Calculated properties

Ru (0001), bare, reaction [C5H6O2]H* + HfCp(OMe)3 → [C5H6O2]Hf(C5H5)(OMe)2* + MeOH (HfCp(OMe)3 = (cyclopentadienyl)trimethoxohafnium) at a full inhibitor layer of acetylacetone (enol) (bound by Hacac → C5H7O2* + ½ H2; 2.5 per nm²), 1.57 nm² cell, gas at 10 Pa
functional: transition-state theory on rev-vdW-DF2//r²SCAN+rVV10
remark: not checked against measurements; with estimated vibrations
log10 of the rate constant of the reaction from the adsorbed state in s⁻¹ (250 °C): 0.4